Simulation summary

Si in place of one Mo atom 4.0 Å below the stepped Mo(321) surface was studied in r2SCAN+rVV10 on rescaled rev-vdW-DF2 geometries (remark: the same calculation in rev-vdW-DF2 missed its lab check on pure metals), where its E_sub (Si replacing Mo, solid Si and Mo as references) equals -0.40 eV. Within RPBE on rescaled rev-vdW-DF2 geometries, substitutional Mg at a top-layer Al site of the Al-terminated θ-CuAl2(001) surface (remark: the same calculation in rev-vdW-DF2 missed its lab check on pure metals; run without spin, though it may be magnetic) is found to have an E_sub (Mg replacing Al, solid Mg and Al as references) of -0.21 eV and an E_segr from a like site at 4.7 Å depth to this site (negative if exothermic) of -0.26 eV. substitutional O at the Al site 2.1 Å below the Al/Ni-terminated NiAl(110) surface (O relaxes off the site) was studied in rev-vdW-DF2 (remark: this method missed its lab check on pure metals; metastable, as the impurity lies over 1 eV lower away from the site), where its E_f(O_Al) referenced to H2O(g) − H2(g) and solid Al equals 3.26 eV and its E_segr from a like site at 4.2 Å depth to this site (negative if exothermic) equals -0.16 eV. Within BEEF-vdW on rescaled rev-vdW-DF2 geometries, a substitutional Hf atom in the top layer of Ir(100) (remark: the same calculation in rev-vdW-DF2 missed its lab check on pure metals; the real surface reconstructs, unlike this one) is found to have an E_sub (Hf replacing Ir, solid Hf and Ir as references) of -2.60 eV and an E_segr from a like site at 3.8 Å depth to this site (negative if exothermic) of -0.39 eV. Within BEEF-vdW on rescaled rev-vdW-DF2 geometries, N in place of one Rh atom 4.0 Å below the Rh(110) surface (N relaxes off the site) (remark: the same calculation in rev-vdW-DF2 missed its lab check on pure metals) is found to have a N-on-Rh defect formation energy E_f (chemical potentials: gas-phase NH3 − 3/2 H2 for N, elemental solid for Rh) of 3.48 eV and an E_segr from a like site at 5.2 Å depth to this site (negative if exothermic) of 0.06 eV. substitutional Ag at the Al site 4.9 Å below the Al/Sc-terminated Al3Sc(111) surface was studied in RPBE on rescaled rev-vdW-DF2 geometries (remark: the same calculation in rev-vdW-DF2 missed its lab check on pure metals), where its E_sub (Ag replacing Al, solid Ag and Al as references) equals 0.32 eV. S in place of one Si atom 0.6 Å below the Si-terminated C54-TiSi2(111) surface (axes a < b < c) was studied in r2SCAN+rVV10 on rescaled rev-vdW-DF2 geometries (remark: the same calculation in rev-vdW-DF2 missed its lab check on pure metals; the clean surface is partly reconstructed), where its E_f(S_Si) referenced to H2S(g) − H2(g) and solid Si equals -1.22 eV and its E_segr from a like site at 4.4 Å depth to this site (negative if exothermic) equals -1.30 eV. substitutional hafnium on an ruthenium site in a-Ru50Ta50 (mean over sites) was studied in r²SCAN (remark: not checked against measurements; a learned potential made the glass; only 2 sites gave a value), where its substitutional formation energy referenced to bulk Hf and bulk Ru equals 0.54 eV. Within RPBE on rescaled rev-vdW-DF2 geometries, Ag_Si in CoSi2(111) (Si-terminated, top-plane site) (remark: the same calculation in rev-vdW-DF2 missed its lab check on pure metals; the thin clean slab is slightly more stable with its upper planes slid) is found to have an E_sub (Ag replacing Si, solid Ag and Si as references) of 1.14 eV and an E_segr from a like site at 6.1 Å depth to this site (negative if exothermic) of -1.07 eV. Within RPBE on rescaled rev-vdW-DF2 geometries, a single platinum solute atom on a substitutional site 1.5 Å below the (100) surface of tungsten (remark: the same calculation in rev-vdW-DF2 missed its lab check on pure metals) is found to have an E_sub (Pt replacing W, solid Pt and W as references) of 0.42 eV and an E_segr from a like site at 4.6 Å depth to this site (negative if exothermic) of -0.36 eV. Within rev-vdW-DF2, a substitutional Ti atom in the top layer of Nb(110) (remark: this method missed its lab check on pure metals) is found to have an E_sub (Ti replacing Nb, solid Ti and Nb as references) of -0.11 eV and an E_segr from a like site at 4.6 Å depth to this site (negative if exothermic) of -0.17 eV. Within rev-vdW-DF2, a single Sn-for-Si substitution in the terminating Ni/Si plane of NiSi(111) (axes b < a < c) (remark: this method missed its lab check on pure metals) is found to have an E_sub (Sn replacing Si, solid α-Sn and solid Si references) of -0.38 eV and an E_segr from a like site at 4.9 Å depth to this site (negative if exothermic) of -1.58 eV. Within BEEF-vdW on rescaled rev-vdW-DF2 geometries, As substituting for one Si atom at a depth of 2.7 Å in Si-terminated IrSi(011) (axes b < a < c) (remark: the same calculation in rev-vdW-DF2 missed its lab check on pure metals) is found to have an As-on-Si defect formation energy E_f (chemical potentials: gas-phase AsH3 − 3/2 H2 for As, elemental solid for Si) of 0.53 eV. Within r²SCAN, Pt on W's site in amorphous WN (mean over sites) (remark: not checked against measurements; a learned potential made the glass) is found to have a substitutional formation energy referenced to bulk Pt and bulk W of 1.41 eV. substitutional Cl at a top-layer Si site of the Si-terminated tetragonal MoSi2(112) surface (Cl relaxes off the site) was studied in rev-vdW-DF2 (remark: this method missed its lab check on pure metals), where its incorporation energy of Cl in place of Si (Cl supplied by gaseous HCl minus ½ H2, displaced atom going to crystalline Si) equals -0.28 eV and its E_segr from a like site at 4.4 Å depth to this site (negative if exothermic) equals -3.80 eV. Within BEEF-vdW on rescaled rev-vdW-DF2 geometries, a single tungsten solute atom on a substitutional site 4.6 Å below the (10-10) surface of ruthenium (remark: the same calculation in rev-vdW-DF2 missed its lab check on pure metals) is found to have an E_sub (W replacing Ru, solid W and Ru as references) of -0.25 eV.